DFT results

formula, symmetry, system, functional, result
AuSiP, R3m, -, r2SCAN, strongest Raman line 558 cm-1; strongest Raman line percent of area 31; strongest Raman line efficiency 580 ×10⁻⁹ per cm per sr; total Raman efficiency 1900 ×10⁻⁹ per cm per sr; mean electronic permittivity 12.14
Cu1 Sb1 Se3 Sr1, No. 11, -, HSE06, electronic permittivity 9.38; refractive index 3.06; birefringence 0.558; reflectance below the gap 0.258; electronic polarisability 26.7 Å³ per formula unit
rhodium tin sulfide (RhSnS), No. 14, -, HSE06 + spin-orbit coupling, undoped carriers of each sign (300 K) 2.1e+15 per cm³; undoped carriers of each sign (600 K) 1.1e+18 per cm³; undoped carriers of each sign (900 K) 1.1e+19 per cm³
barium metasilicate, No. 15, evaluated at temperature T = 600 K, r2SCAN, lattice thermal conductivity 1.4 W/(m K); isotopically pure lattice thermal conductivity 1.4 W/(m K); lattice thermal conductivity in 100 nm grains 1.2 W/(m K); lattice thermal diffusivity 0.67 mm²/s; isochoric heat capacity 2.15 MJ/(m³ K); heat capacity weighted anharmonic linewidth percent of frequency 4.5